Cu4TiTe4 (space group I-42m), (112) surface, ending in Cu over 2 Cu, Cu and 4 Te, from the bulk band edges by r2SCAN meta-GGA → CBM depth below vacuum 4.07 eV
(001)-oriented Al$_{4}$Gd$_{4}$O$_{11}$ surface (space group Pm), terminated by 2 O, with Gd and Al$_{2}$O beneath, from the bulk band edges by HSE06 hybrid DFT → CBM depth below vacuum 1.56 eV
(-111)-oriented C$_{2}$H$_{10}$Ga$_{2}$Ge$_{4}$N$_{2}$O$_{12}$ surface (space group P-1), Ga-terminated, with O beneath, from the bulk band edges by HSE06 hybrid DFT → CBM depth below vacuum 3.16 eV
C6H4AgN5 (space group P-1), (021) surface, ending in 2 H (out of AgCNH2) over C2N (out of C3N2H), half a plane of N, half a plane of C, half a plane of N, CNH (out of C3N2H), AgCN (out of AgCNH2) and H, from the bulk band edges by r2SCAN+rVV10 → CBM depth below vacuum 2.56 eV
(110)-oriented ordered GaAs$_{0.25}$P$_{0.75}$ surface (space group P-43m), Ga$_{2}$P$_{2}$-terminated, with Ga$_{2}$AsP beneath, from the bulk band edges by r2SCAN meta-GGA → CBM depth below vacuum 3.82 eV
(0001)-oriented Ce$_{2}$N$_{2}$Se surface (space group P-3m1), terminated by half a plane of Se, with Ce beneath, from the bulk band edges by r2SCAN meta-GGA → CBM depth below vacuum 5.27 eV
(102)-oriented MgCa$_{3}$O$_{4}$ surface (space group Pmmm), MgCa3O4-terminated, with MgCa3O4 beneath, from the bulk band edges by r2SCAN meta-GGA → CBM depth below vacuum -0.02 eV
Rb2MnCl4 (space group I4/mmm), (110) surface, ending in half a plane of Cl over Rb2MnCl2, from the bulk band edges by HSE06 hybrid DFT → CBM depth below vacuum 1.94 eV
(011)-oriented Nb$_{2}$MgO$_{4}$ surface (space group Pbcm), terminated by half a plane of Nb, with 2 O, MgNb, 2 O and Nb beneath, from the bulk band edges by HSE06 hybrid DFT → CBM depth below vacuum 2.03 eV
(110)-oriented NaCl-type TmN surface, TmN-terminated, with TmN beneath, from the bulk band edges by HSE06 hybrid DFT (remark: 4f levels left out) → CBM depth below vacuum 2.65 eV
(100)-oriented ordered BaHf$_{0.75}$Ti$_{0.25}$O$_{3}$ surface (space group Amm2), BaO-terminated, with TiO$_{2}$ beneath, from the bulk band edges by HSE06 hybrid DFT → CBM depth below vacuum -0.40 eV
(0001)-oriented gamma-Ta$_{2}$Ba$_{4}$O$_{9}$ surface (space group P6$_{3}$/m), terminated by half a plane of Ba, with 3 O beneath, from the bulk band edges by r2SCAN meta-GGA → CBM depth below vacuum -1.02 eV